First-principles data

PBEsol (partly with r2SCAN force constants) + T-matrix run on C [Fd-3m], interstitial N, charge +1 (remark: not checked against measurements; from a small supercell, whose images affect the defect strongly; the force constants are rough) finished: lowest resonant phonon-scattering frequency, sharp or broad, from the scattering phase shifts = 9.1 THz
LC-ωPBE-D3(BJ)/SMD//B3LYP-D4 run on H₃O⁺-promoted hydrolysis of the Si–O bond in the Sn silicate model cluster SiF₃-OSn(OH)₃ in water, 3 further explicit waters, etchant at 1 mol/L, associative path (remark: this method missed its lab check; a structure keeps a stray imaginary mode; includes the metal's uptake of water; the metal may hold too few waters; forms with a further bridge, which can be much lower, were left out) finished: G(TS2, 2 H transfers) − G(separated reactants) at 25 °C = 8.8 kJ/mol
DFT (r2SCAN) run on heavily oxygen-doped 4H-SiC (P6_3mc) with 1.56% carbon-site substitution (7.6×10²⁰ cm⁻³), periodic array of neutral dopants, site beside 4 Si (quasi-cubic), at the undoped r2SCAN lattice, site symmetry m (remark: not checked against measurements; another form is close in energy, and other methods may prefer it) finished: average bond length around O = 2.038 Å, minimum nearest-neighbor bond length d_min of O = 1.676 Å, maximum O–ligand bond length = 2.399 Å, O off-centering distance = 0.71 Å, mean NN distance dNN of the replaced atom (undoped host) = 1.887 Å, direction-averaged linear strain of the lattice at zero stress = 0.071 %
RPBE//rev-vdW-DF2 run on atomic H adsorbed on Si-terminated tetragonal WSi₂(112) precovered with 4.8 CH per nm², 1.24 nm² cell (remark: the same calculation in rev-vdW-DF2 missed its lab check on clean surfaces; the surface itself rearranges) finished: formation energy referenced to gas-phase H₂ = -0.62 eV, ΔΔE_ads vs. clean surface (positive = weaker binding) = -0.09 eV